| formula | case | functional | remark | result |
|---|---|---|---|---|
| ζ-niobium(V) oxide | Ir on the Nb site (IrNb) | G0W0 from r2SCAN + r2SCAN relaxation energies | spin-orbit coupling matters here, and is left out; less sure for a partly filled d or f shell; a charge may not be stable; the host's gap is unsure; not converged with the cell's size; not checked against measurements | transition level above valence band (-1/-2) 2.47 eV |
| Si2N2O (amorphous, surface groups per nm²: 1.7 NH2, 3.4 OH, 3.4 NH) | etch step (*O)SiF3 + HCl(g) → *OH + SiClF3(g) (HCl breaking the last Si-O back bond; once the site has reacted with 2 HF; the site also has a dative bond to *NH2), at the Si coordinated before reaction to three F (1.64, 1.64, 1.67 Å), one N (1.75 Å) and one O (1.77 Å), the 1.77 Å bond breaking, 1.18 nm² cell | transition-state theory on HSE06-D3(BJ)//r2SCAN+rVV10 | r2SCAN+rVV10 missed its lab check on barriers; a higher saddle may lie on the way; a proton is already shared or passed in the adsorbed state; its edge-sharing tetrahedra may be unusually reactive; one patch of a glass that a learned potential made; one site of one small amorphous model; other bonds change too; the reference surface relaxed to a lower form; the surface is metastable, as it has a lower form | log10 of the rate constant of crossing the barrier in s⁻¹ (from the adsorbed state, 25 °C) -34.9; log10 of the rate constant of crossing the barrier in s⁻¹ (from the adsorbed state, 250 °C) -14.2; log10 of the rate constant of crossing the barrier in s⁻¹ (from the adsorbed state, 600 °C) -3.1 |
| a single Cl adatom on Ir(100) | - | RPBE | not checked against measurements | adsorption energy from the free atom (negative if bound) -2.974 eV |
| amorphous multicomponent oxide with In, Ga and Zn cations in a mole ratio of 3:2:1 | O atom (bonded to 2 In and 1 Ga; 3.44 Å from the defect) at an O vacancy holding one H (charge +1; as H on metal; the missing O was bonded to 2 In, 1 Ga and 1 Zn; nearest metals In at 2.0 Å, In at 2.1 Å, Ga at 2.7 Å, Zn at 2.9 Å and Zn at 3.0 Å) | DFT-r2SCAN | such values missed their lab check; a learned potential made the glass | quadrupole coupling C_Q of ¹⁷O 4.03 MHz; field-gradient asymmetry η 0.45 |